Crystal; Space group; System; Theory; Remark; Magnetic moment per atom [μB/atom]; measured
L12 MnPt3; Pm-3m; spins ferromagnetic; PBEsol; -; 1.0; MnPt3 (Cu3Au type, Pm-3m): saturation moment per atom = 1.01 μB (0 K, ordered state)
Cr3MnSi4; R3; biaxially strained by -0.8% in the (0001) plane; LAK; doubtful; 0.7; -
CsMgCrF6; Imma; -; r2SCAN; -; 0.3; -
Fe2Rh3In; P-3m1; biaxially strained by +1% in the (11-20) plane, cell otherwise fixed; PBEsol; -; 1.4; -
Co2NiAl4; Cm; -; WC; -; 0.1; -
Mg7Ti; P-6m2; -0.75% biaxial strain in the (0001) plane; PBE; -; 0.2; -
ZrFe6Ge6; P6/mmm; biaxially strained by +2.4% in the (11-20) plane, cell otherwise fixed; PBEsol; -; 0.8; -
calcium ruthenium trioxide; Pm-3m; same cell size and shape as SrRuO3; r2SCAN; -; 0.4; -
rhombohedral lanthanum orthoferrite; R-3c; AFM, alternating (0001) planes; HSE03; -; 0.0; LaFeO3 (orthorhombic perovskite, Pnma): saturation moment per atom = 0.0088 μB (single crystal, in a saturating field, weak ferromagnetic moment of canted antiferromagnet, bulk)
Mg4VN4; P-43m; biaxially strained by +1.2% in the (110) plane; PBEsol; -; 0.1; -
Ti2Cl3Br3; -; sheet, +0.5% biaxial strain in its plane; PBE+rVV10L; -; 0.2; -
Li2Cu2MoS4; I-42m; -; PBEsol; -; 0.2; -
Co2TaNbO8; C2/m; -; r2SCAN; -; 0.0; -
HfVS4; I-4m2; at a pressure of 5 GPa; PBEsol; -; 0.1; -
Sb2MnFeO6; R3; -; PBE; -; 0.1; -
EuGaAl3; I-4m2; biaxially strained by +2% in the (001) plane, cell otherwise fixed; LAK; -; 1.4; -